Simulation summary

formula; symmetry; functional; result
SnIn3Cu8; R3m, no. 160; r2SCAN; formation energy per atom -0.01 eV per atom
Pt3Tm5; P6_3/mcm, no. 193; r2SCAN; "5d-projected local density of states at the Fermi level per eV per thulium atom 0.92; 5d-projected local density of states at the Fermi level per eV per platinum atom 0.14"
KVO2(SeO4)·3H2O; P2_1, no. 4; r2SCAN; "shear modulus G 17.5 GPa; E 44.1 GPa; Poisson's ratio 0.26; density 2.68 g/cm3; inverse volume compressibility 27.7 GPa; elastic anisotropy index Aᵁ 1.7"
NiTiP2O8; P2_1/m, no. 11; r2SCAN+U; electron band mass 13.00 m_0
La2Zn4Ga3Al; P-4m2; r2SCAN; "imaginary dielectric function ε2 (interband only) at 3 eV 18; imaginary dielectric function ε2 (interband only) at 5 eV 8.8"
ThCo2Ge2; I4/mmm; r2SCAN; "imaginary dielectric function ε2 (interband only) at 3 eV 12; imaginary dielectric function ε2 (interband only) at 5 eV 12"
Al3Pd2Sc; P6/mmm, no. 191; r2SCAN; "400–700 nm absorption cross section per volume of a sphere in water in the small-particle limit 17 μm²/μm³; 700–1350 nm absorption cross section per volume of a sphere in water in the small-particle limit 8.3 μm²/μm³"
PtRhMo; I4mm, no. 107; r2SCAN; calculated band gap Eg 0.00 eV
AlGa2InO6; C2/c, no. 15; r2SCAN shifted to the HSE06 gap; "n∞ 1.84; ε_inf 3.40; index of refraction n for 589 nm light 1.87; long-wavelength birefringence 0.045; birefringence value (Δn) at λ = 589 nm 0.044; νd 40"
SnCs2As2; Ibam, no. 72; r2SCAN+rVV10; energy separation between the two highest valence bands 0.25 eV
Rb4Mg3VF12; Im-3m; r2SCAN+U; V local moment 2.29 μ_B
AlLa4; I4/m, no. 87; r2SCAN; "real part of the dielectric function at 633 nm -14; imaginary part of the dielectric constant at a wavelength of 633 nm 26"
BiAuSnTe3; P21/m; r2SCAN+rVV10; "density of states effective mass for electrons 0.62 m_0; electron effective density of states (Nc) at room temperature 1.2e+19 per cm³; energy separation to the next conduction band 0.41 eV; mh 0.27 m_0; hole DOS mass mdh 1.3 m_0; valence band effective density of states Nv at room temperature 3.8e+19 per cm³"
Zr5Sn2Si2; Cmce; r2SCAN; "Si 3p orbital occupancy per atom 2.9; occupied Si 3p band center relative to the Fermi level -3.09 eV"
Sr2ScGaO5; Ima2; r2SCAN; "O 2p orbital occupancy per atom 5.1; mean energy of the filled oxygen 2p states measured from the valence band edge -1.90 eV"
ZnIr3Y2Si4; P-4m2, no. 115; r2SCAN; volume 16.8 Å3/atom